Crystal	Case	Functional	Remark	Result
atomic Cl adsorbed on fluorinated monoclinic HfO2(-111), with 18.3 F per nm²	0.76 adsorbates per nm²	ωB97M-V//r2SCAN+rVV10	not checked against measurements; the surface is metastable, as it has a lower form; a bond of the surface opens	adsorption energy (negative if bound) -0.26 eV; adsorption energy (against half a free Cl2 molecule) 1.00 eV
SiH(NMe2)3 adsorbed on Si(100)-(2×1), with one H on each dimer atom	coverage 0.85 per nm², intact	rev-vdW-DF2//r2SCAN+rVV10	not checked against measurements	adsorption energy (negative if bound) -0.54 eV
NH3 on Ru(0001) at an initial Cp coverage of 1.9 nm⁻²	1.59 nm² of surface per periodic cell	RPBE//rev-vdW-DF2	the same calculation in rev-vdW-DF2 missed its lab check on clean surfaces	adsorption energy (negative if bound) -0.20 eV
SiMe3Cl adsorbed on amorphous SiO2 with 2.1 OSiMe3 and 2.1 OH per nm²	adsorbed without dissociation, 0.69/nm²	ωB97M-V//r2SCAN+rVV10	not checked against measurements; one small patch, and a learned potential made the glass	adsorption energy (negative if bound) -0.61 eV